r2SCAN and HSE06 gives BaAgZnF6 (C2) a high-frequency dielectric constant of 2.33, an ε0 − ε∞ of 6.92, a refr. index of 1.53, a double refraction of 0.128, a normal-incidence reflectivity from ε∞ of 0.043 and an optical polarizability of 11.1 Å³ per formula unit. r2SCAN+U gives trirutile Ta2FeO6 (at 300 K) a κ_lat of 6.5 W/m·K, a monoisotopic lattice thermal conductivity of 6.6 W/m·K, a κ_lat (grain size 100 nm) of 4.6 W/m·K, a lattice thermal diffusivity αL of 2.4 mm²/s, a constant-volume volumetric heat capacity ρc_v of 2.73 MJ/(m³ K) and a heat-capacity-weighted anharmonic linewidth-to-frequency ratio in percent of 3.1. r2SCAN+SOC predicts that positive charge carriers (holes) in silinaite (NaLiSi2O5·2H2O) has a maximum power factor per unit relaxation time (PF/τ) at 300 K of 13 ×10¹⁰ W/(m K² s), a maximum power factor per unit relaxation time (PF/τ) at 600 K of 17 ×10¹⁰ W/(m K² s) and a maximum power factor per unit relaxation time (PF/τ) at 900 K of 15 ×10¹⁰ W/(m K² s). r2SCAN meta-GGA gives GaMgF5 (No. 20) a na of 1.448, an index of refraction for b-polarized light of 1.468 and a refractive index nc (E ∥ c) of 1.460. r2SCAN meta-GGA gives Ag2B2Se3S (No. 5) an elastic tensor component C46 of -11.8 GPa. r2SCAN+U predicts that NiPbSr3O6 (No. 167) (at 300 K) has a frequency at 50% cumulative lattice thermal conductivity for 100 nm grains of 69 cm^-1 and a frequency at 90% cumulative lattice thermal conductivity for 100 nm grains of 209 cm^-1. r2SCAN meta-GGA predicts that ZrHfON2 (No. 107) has a one-dimensional r.m.s. amplitude of vibration of hafnium atoms at 298 K of 0.065 Å, a one-dimensional r.m.s. amplitude of vibration of zirconium atoms at 298 K of 0.066 Å, a one-dimensional r.m.s. amplitude of vibration of oxygen atoms at 298 K of 0.123 Å and a one-dimensional r.m.s. amplitude of vibration of nitrogen atoms at 298 K of 0.079 Å. r2SCAN+rVV10 predicts that TiOF2 (No. 20) (at 300 K) has an ω at 50% κph accumulation of 70 cm^-1 and an ω at 90% κph accumulation of 326 cm^-1.